Simulation summary

Calculations on SrFePd3C (Pnma) with GGA-PBE yield a volume of 16 Å³ per atom.